{"formula": "magnesium silicon nitride (MgSiN2)", "sg": "Cm, no. 8", "xc": "r²SCAN", "density [g/cm³]": 3.147, "mean distance to the nearest neighbour [Å]": 1.796, "lattice constant a [Å]": 10.12, "lattice constant b [Å]": 3.016, "lattice constant c [Å]": 5.618, "β of the conventional cell [°]": 98.35, "experimental value": "MgSiN2 (Pna21): density 3.12 g/cm³ (X-ray density, X-ray powder diffraction)"}
{"formula": "UCd", "sg": "P4/mmm, no. 123", "xc": "PBEsol", "remark": "doubtful", "density [g/cm³]": 14.36}
{"formula": "copper(I) telluride (Cu2Te)", "sg": "P4/nmm, no. 129", "xc": "r2SCAN+D3(BJ)", "density [g/cm³]": 8.416, "mean distance to the nearest neighbour [Å]": 2.618, "lattice constant a [Å]": 4.067, "lattice constant c [Å]": 6.077, "shortest distance from Cu to another atom [Å]": 2.577, "experimental value": "Cu2Te (hexagonal, P6/mmm): density 7.27 g/cm³"}
{"formula": "Ge5STe4", "sg": "R-3m, no. 166", "xc": "r²SCAN", "density [g/cm³]": 5.999, "mean distance to the nearest neighbour [Å]": 2.910, "lattice constant a [Å]": 4.146, "lattice constant c [Å]": 50.51, "mean distance from the Ge site to its 6 nearest neighbours [Å]": 2.929}
{"formula": "Ta2Ti2S6TeSe", "sg": "Cm, no. 8", "xc": "r²SCAN", "density [g/cm³]": 5.375, "mean distance to the nearest neighbour [Å]": 2.481, "lattice constant a [Å]": 11.98, "lattice constant b [Å]": 6.905, "lattice constant c [Å]": 8.719, "β of the conventional cell [°]": 132.8}
{"formula": "Hf5Co", "sg": "Cmmm", "xc": "r²SCAN", "density [g/cm³]": 13.18, "mean distance to the nearest neighbour [Å]": 2.798, "lattice constant a [Å]": 4.872, "lattice constant b [Å]": 15.07, "lattice constant c [Å]": 3.265, "mean distance from the Hf site to its 14 nearest neighbours [Å]": 3.197}
{"formula": "ZnPbHg6Se8", "sg": "Pm", "xc": "r²SCAN", "density [g/cm³]": 7.365, "mean distance to the nearest neighbour [Å]": 2.616, "lattice constant a [Å]": 7.141, "lattice constant b [Å]": 8.798, "lattice constant c [Å]": 7.565, "β of the conventional cell [°]": 90.37}
{"formula": "ZrMoSiC3", "sg": "P3m1", "xc": "r²SCAN", "density [g/cm³]": 5.277, "mean distance to the nearest neighbour [Å]": 1.990, "lattice constant a [Å]": 3.377, "lattice constant c [Å]": 16.01, "mean distance from the Zr site to its 4 nearest neighbours [Å]": 2.154}
{"formula": "PdNi2", "sg": "C2/m, no. 12", "xc": "PBEsol", "density [g/cm³]": 10.40, "mean distance to the nearest neighbour [Å]": 2.468, "lattice constant a [Å]": 8.180, "lattice constant b [Å]": 3.597, "lattice constant c [Å]": 5.154, "β of the conventional cell [°]": 109.5}
{"formula": "WCrS6", "sg": "P4/nmm, no. 129", "xc": "PBEsol", "density [g/cm³]": 3.261, "mean distance to the nearest neighbour [Å]": 2.155, "lattice constant a [Å]": 6.124, "lattice constant c [Å]": 11.62, "mean distance from the S site to its first shell of neighbours [Å]": 2.214}
{"formula": "In4NAs3", "sg": "P3m1, no. 156", "xc": "r²SCAN", "density [g/cm³]": 5.787, "mean distance to the nearest neighbour [Å]": 2.460, "lattice constant a [Å]": 4.127, "lattice constant c [Å]": 13.58, "mean distance from the As site to its 4 nearest neighbours [Å]": 2.599}
{"formula": "ScZrTaO6", "sg": "P-31c, no. 163", "xc": "r²SCAN", "density [g/cm³]": 6.242, "mean distance to the nearest neighbour [Å]": 2.025, "lattice constant a [Å]": 5.302, "lattice constant c [Å]": 9.028, "mean distance from the Zr site to its 6 nearest neighbours [Å]": 2.099}
{"formula": "Zr3W3Ir2", "sg": "Pmm2", "xc": "r²SCAN", "density [g/cm³]": 14.49, "mean distance to the nearest neighbour [Å]": 2.638, "lattice constant a [Å]": 5.167, "lattice constant b [Å]": 5.173, "lattice constant c [Å]": 5.185, "mean distance from the W site to its 14 nearest neighbours [Å]": 3.003}
{"formula": "Al2AsBi", "sg": "I-42d", "xc": "r²SCAN", "density [g/cm³]": 5.183, "mean distance to the nearest neighbour [Å]": 2.545, "lattice constant a [Å]": 6.020, "lattice constant c [Å]": 11.95, "mean distance from the Al site to its 4 nearest neighbours [Å]": 2.606}
{"formula": "MgPt2", "sg": "Pnma, no. 62", "xc": "r²SCAN", "density [g/cm³]": 14.93, "mean distance to the nearest neighbour [Å]": 2.716, "lattice constant a [Å]": 5.553, "lattice constant b [Å]": 3.977, "lattice constant c [Å]": 8.350, "mean distance from the Pt site to its 12 nearest neighbours [Å]": 2.789}
{"formula": "AgLiWO4", "sg": "C2", "case": "C2 order", "xc": "PBEsol", "density [g/cm³]": 6.180, "mean distance to the nearest neighbour [Å]": 1.866, "lattice constant a [Å]": 8.027, "lattice constant b [Å]": 7.775, "lattice constant c [Å]": 9.955, "β of the conventional cell [°]": 109.8}
{"formula": "Mo2CrRuN4", "sg": "P3m1, no. 156", "case": "P3m1 order with 4% unlike pairs", "xc": "r²SCAN", "density [g/cm³]": 8.682, "mean distance to the nearest neighbour [Å]": 2.073, "lattice constant a [Å]": 2.833, "lattice constant c [Å]": 22.07}
{"formula": "FeCo5Li2", "sg": "I4/mmm, no. 139", "xc": "PBEsol", "density [g/cm³]": 7.129, "mean distance to the nearest neighbour [Å]": 2.388, "lattice constant a [Å]": 3.959, "lattice constant c [Å]": 10.83, "mean distance from the Li site to its 14 nearest neighbours [Å]": 2.567}
{"formula": "CsRbMnCl4Br2", "sg": "I-4m2, no. 119", "xc": "HSE06", "density [g/cm³]": 3.348, "mean distance to the nearest neighbour [Å]": 2.637, "lattice constant a [Å]": 7.454, "lattice constant c [Å]": 10.26, "mean distance from the Rb site to its 12 nearest neighbours [Å]": 3.706}
{"formula": "NaLu2NbO6", "sg": "P2_1/c, no. 14", "xc": "PBEsol", "density [g/cm³]": 7.596, "mean distance to the nearest neighbour [Å]": 2.035, "lattice constant a [Å]": 5.319, "lattice constant b [Å]": 5.612, "lattice constant c [Å]": 9.680, "β of the conventional cell [°]": 121.8}
{"formula": "Nb2Si5C4Ge3", "sg": "R3m, no. 160", "case": "at 1 GPa", "xc": "r²SCAN", "density [g/cm³]": 4.833, "mean distance to the nearest neighbour [Å]": 2.074, "mean distance from the Nb site to its first shell of neighbours [Å]": 2.094}
{"formula": "NbMoTi2O8", "sg": "C222, no. 21", "xc": "r²SCAN", "density [g/cm³]": 4.634, "mean distance to the nearest neighbour [Å]": 1.968, "lattice constant a [Å]": 5.493, "lattice constant b [Å]": 9.792, "lattice constant c [Å]": 5.497, "mean distance from the Mo site to its 6 nearest neighbours [Å]": 2.063}
{"formula": "LaMn2Sn2", "sg": "I4/mmm, no. 139", "xc": "PBEsol", "density [g/cm³]": 7.314, "mean distance to the nearest neighbour [Å]": 2.784, "lattice constant a [Å]": 4.394, "lattice constant c [Å]": 11.44, "mean distance from the La site to its 16 nearest neighbours [Å]": 3.511}
{"formula": "Rb3AlF6", "sg": "I4/mmm, no. 139", "xc": "HSE06", "density [g/cm³]": 3.527, "mean distance to the nearest neighbour [Å]": 2.093, "lattice constant a [Å]": 6.337, "lattice constant c [Å]": 9.316, "mean distance from the Rb site to its first shell of neighbours [Å]": 2.717}
{"formula": "Pb3Zn3Se5Te", "sg": "P3m1, no. 156", "xc": "PBEsol", "density [g/cm³]": 6.165, "mean distance to the nearest neighbour [Å]": 2.616, "lattice constant a [Å]": 4.151, "lattice constant c [Å]": 24.19, "mean distance from the Pb site to its 4 nearest neighbours [Å]": 2.934}
{"formula": "Ni2Au3CuSn6", "sg": "P-31m, no. 162", "case": "P-31m order with 33% unlike pairs", "xc": "r²SCAN", "density [g/cm³]": 10.33, "mean distance to the nearest neighbour [Å]": 2.638, "lattice constant a [Å]": 7.185, "lattice constant c [Å]": 10.67}
{"formula": "Ca2Ta3O8", "sg": "C2/m, no. 12", "xc": "r²SCAN", "density [g/cm³]": 7.196, "mean distance to the nearest neighbour [Å]": 2.061, "lattice constant a [Å]": 11.75, "lattice constant b [Å]": 6.122, "lattice constant c [Å]": 5.190, "β of the conventional cell [°]": 111.8}
{"formula": "chromium(II) selenide (CrSe)", "sg": "Cmcm, no. 63", "xc": "r²SCAN", "density [g/cm³]": 5.642, "mean distance to the nearest neighbour [Å]": 2.679, "lattice constant a [Å]": 3.783, "lattice constant b [Å]": 6.544, "lattice constant c [Å]": 6.227, "mean distance from the Cr site to its 8 nearest neighbours [Å]": 2.789, "experimental value": "CrSe (P63/mmc): density 6.1 g/cm³"}
{"formula": "CsBaH3", "sg": "Pm-3m", "xc": "r²SCAN", "density [g/cm³]": 3.257, "mean distance to the nearest neighbour [Å]": 2.807, "lattice constant a [Å]": 5.184, "mean distance from the Ba site to its 6 nearest neighbours [Å]": 2.592}
{"formula": "Mn5Ge3", "sg": "I4/mcm, no. 140", "xc": "r²SCAN", "density [g/cm³]": 7.255, "mean distance to the nearest neighbour [Å]": 2.512, "lattice constant a [Å]": 9.476, "lattice constant c [Å]": 5.022, "mean distance from the Mn site to its first shell of neighbours [Å]": 2.732}
{"formula": "Y3Cu3AlIn2", "sg": "Amm2, no. 38", "case": "Amm2 order with 33% unlike pairs", "xc": "r²SCAN", "density [g/cm³]": 6.482, "mean distance to the nearest neighbour [Å]": 2.764, "lattice constant a [Å]": 7.847, "lattice constant b [Å]": 12.66, "lattice constant c [Å]": 7.364}
{"formula": "A15 Cr3Ru", "xc": "PBEsol", "density [g/cm³]": 8.935, "mean distance to the nearest neighbour [Å]": 2.353, "lattice constant a [Å]": 4.572, "mean distance from the Ru site to its 12 nearest neighbours [Å]": 2.556, "experimental value": "a = 4.683 Å (A15, annealed)"}